Simulation summary

We ran r2SCAN on HSE06 geometries on a defect pair of a F-on-C substitution and a C vacancy in 4H-SiC (4H polytype, charge 0, spin 1/2, on the quasi-cubic site of C and the quasi-cubic site of C, about C1 symmetry, nucleus: Si with 4 C at 1.85 to 1.90 Å, 2.9 Å from the atom with the most spin) (remark: the isotropic part lacks core polarization) and found that its isotropic HFCC of ²⁹Si is -29.5 MHz and its anisotropic ²⁹Si hyperfine constant b (A∥ = a + 2b) is -2.11 MHz.

We ran DFT-HSE06 on tetragonal (P42/nmc) ZrO2 with Sc on 12.5% of the cation sites and compensating vacancies on 3.12% of the O sites (stress-free, one quasi-random Zr28Sc4O62 cell) (remark: the same calculation in r2SCAN+rVV10 missed its lab check) and found that its mean static dielectric constant at fixed strain is 35.3, its smallest principal component of the clamped static dielectric tensor is 21.8, its intermediate principal component of the static permittivity tensor (clamped) is 38.1 and its largest principal static dielectric constant at fixed strain is 45.9.

We ran r2SCAN ΔSCF on r2SCAN+rVV10 geometries on a C atom (in C9H17N2Zr; bonded to 3 H and N; one of 4 alike) of the adsorbed product of the step O-H* + ZrCp(NMe2)3 → O-Zr(C5H5)(NMe2)2* + HNMe2 on α-cristobalite SiO2(101) slab with single (Q3) silanols at a coverage of 4.9 nm⁻² (areal coverage of 0.61 per square nanometer) (remark: not checked against measurements; the product may have lower forms) and found that its shift in C 1s binding energy from that of C bonded to 3 H and N in tris(dimethylamido)cyclopentadienylzirconium vapour is 0.31 eV, its initial-state part of the C 1s shift (relative to C bonded to 3 H and N in gaseous ZrCp(NMe2)3) is 0.75 eV and its final-state (screening) part of the C 1s shift (relative to C bonded to 3 H and N in gaseous ZrCp(NMe2)3) is -0.44 eV.

We ran r2SCAN+rVV10 on Gd,Nb-codoped polar orthorhombic ZrO2 (Pca2₁) with 3.12% Gd and 3.12% Nb on the cation sites (stress-free, Zr30GdNbO64 SQS supercell, one configuration) and found that its effective coordination of O atoms is 3.4 and its mean bond length of oxygen atoms is 2.143 Å.

We ran r2SCAN with semicore states on an O atom (bonded to 1 In and 2 Ga at 1.85 to 2.28 Å) in a-In–Ga–Zn–O with cation ratio In:Ga:Zn = 1:2:1 (quenched, defect-free, sample ID 3) (remark: such values missed their lab check; a learned potential made the glass) and found that its ¹⁷O NMR quadrupolar coupling parameter C_Q is -3.08 MHz.

We ran r2SCAN+rVV10 on a substrate-free HfO2 film with a thickness of 8 cation layers, cut parallel to the (011) plane of the polar Pca21 crystal (polar axis [001], H2O-covered surfaces (2 H2O/37 Å² each)) (remark: not checked against measurements) and found that its interlayer spacing between cation layers 1 and 2 (numbered from the positively polarized surface) is 1.498 Å, its interlayer spacing between cation layers 2 and 3 (numbered from the positively polarized surface) is 1.939 Å, its interlayer spacing between cation layers 3 and 4 (numbered from the positively polarized surface) is 1.742 Å, its interlayer spacing between cation layers 4 and 5 (numbered from the positively polarized surface) is 1.839 Å, its interlayer spacing between cation layers 5 and 6 (numbered from the positively polarized surface) is 1.726 Å and its interlayer spacing between cation layers 6 and 7 (numbered from the positively polarized surface) is 1.868 Å.

We ran transition-state theory on rev-vdW-DF2//r2SCAN+rVV10 on the reaction InCH3(g) + NH2* → NH(InH(CH3))* (insertion in a surface bond) at a surface Ga atom on H-passivated GaN(0001), except at the reaction site (three-quarters of the surface atoms H-terminated, an adjacent Ga among them, A = 1.05 nm² per cell) (remark: not checked against measurements; the surface rearranged as it relaxed) and found that its lg(r/s⁻¹) per free surface site, gas → TS, 1 Torr, 900 °C is 0.2, its lg(r/s⁻¹) per free surface site, gas → TS, 1 Torr, 1100 °C is 0.6, its log10 k (s⁻¹) for barrier crossing from the adsorbed state, 700 °C is -1.0, its log10 k (s⁻¹) for barrier crossing from the adsorbed state, 900 °C is 1.5 and its log10 k (s⁻¹) for barrier crossing from the adsorbed state, 1100 °C is 3.2.

We ran DFT-r2SCAN on an O atom (bonded to 3 Ga; 1.72 Å from the defect) at interstitial H (charge -1; as a hydroxyl; nearest metals Ga at 2.4 Å, Ga at 2.4 Å, Ga at 2.4 Å, Ga at 2.5 Å and Ga at 2.8 Å) in a-In–Ga–Zn–O with cation ratio In:Ga:Zn = 1:4:1 (remark: not checked against measurements; a learned potential made the glass; it may ionize in a larger cell; metals trap two of the electrons, and in HSE06 such forms are almost never as stable as charge +1; without the cell's charged background, about 0.2 eV higher per unit of positive charge; with the core hole its sign may differ) and found that its initial-state O 1s core-level shift (CLS) from the mean O binding energy in the defect-free film is 0.15 eV and its initial-state contribution to the O 1s binding energy shift, referenced to the same atom with no defect present is 0.00 eV.